Simulation summary

θ-aluminum(III) oxide [C2/m], interstitial Cu diffusion, path: the lowest for long-range travel along one line, charge +1 by PBEsol (remark: not checked against measurements) -> lowest principal value of the saddle's elastic dipole less the ground state's orientation average (positive if it expands the crystal) -1.1 eV, middle principal value of the saddle's elastic dipole less the ground state's orientation average (positive if it expands the crystal) -0.7 eV, highest principal value of the saddle's elastic dipole less the ground state's orientation average (positive if it expands the crystal) 0.3 eV
a free-standing (-111) film of 6 cation layers cut from monoclinic (P21/c) ZrO2, bare, doped with 1 La for Zr and 1 interstitial H per 44 Å² cell, dopants in the outermost cation layer by r²SCAN+rVV10 (remark: this method missed its lab check) -> segregation energy from the film's middle (negative if favorable) -2.509 eV per La
oxygen vacancy in amorphous InGaZnO$_4$ (cooling rate 3 K/ps), sample average by HISS + transition-state theory with r²SCAN prefactors (remark: a learned potential made the glass; not checked against measurements) -> log10 of the defect's diffusivity in cm²/s (at 100 °C, Fermi level at the conduction band minimum, with trapping at charge 0) -26.6, log10 of the defect's diffusivity in cm²/s (at 200 °C, Fermi level at the conduction band minimum, with trapping at charge 0) -21.0, log10 of the defect's diffusivity in cm²/s (at 300 °C, Fermi level at the conduction band minimum, with trapping at charge 0) -17.4, log10 of the defect's diffusivity in cm²/s (at 400 °C, Fermi level at the conduction band minimum, with trapping at charge 0) -14.9
gas-phase ion-pair formation e⁻ + Ga(allyl)3 → Ga(allyl)2⁺ + allyl⁻ + e⁻ by r²SCAN-D4//ωB97X-D3(BJ) (remark: not checked against measurements) -> thermochemical threshold energy at 0 K 7.81 eV
reaction CHC* → CH* + C* on Si-terminated hexagonal MoSi2(10-11) by r²SCAN+rVV10//rev-vdW-DF2 (remark: the same calculation in rev-vdW-DF2 missed its lab check) -> activation barrier from the adsorbed reactant 2.15 eV
(101) surface of α-cristobalite SiO$_2$ with 4.9 Q³ silanols/nm², band of the rock of CH2 bonded to C and Si (the lower in wavenumber of 2 such; one mode per cell) at the reacting site after the step O-H* + Si(nPr)(OMe)3 → O-Si(nPr)(OMe)2* + MeOH, 1.6 nm² per periodic cell by r²SCAN+rVV10 (remark: the product may have lower forms) -> share of the named motion in the band 57 %
fcc Cu Σ7 (321)[$\bar{1}$11] symmetrical tilt boundary containing Co, substitutional at the most compressed Cu site, one solute per 0.96 nm² by r2SCAN (remark: this method missed its lab check) -> segregation energy from a substitutional site in bulk Cu (negative if bound) 0.16 eV
the reaction Ru(acac)2(CO)2* → Ru(acac)2(CO)* + CO* on Al-terminated RuAl(100), acac: acetylacetonate by harmonic transition-state theory on RPBE//rev-vdW-DF2 (remark: the barrier may be far too high, as the path may not begin at the reactant's lowest pose) -> log10 of the forward rate constant in s⁻¹ (200 °C) -4.7, log10 of the forward rate constant in s⁻¹ (300 °C) -1.4, log10 of the forward rate constant in s⁻¹ (400 °C) 0.9, log10 of the backward rate constant in s⁻¹ (300 °C, per site at unit coverages) -14.0, log10 of the reaction probability per collision from the gas (300 °C) -10.0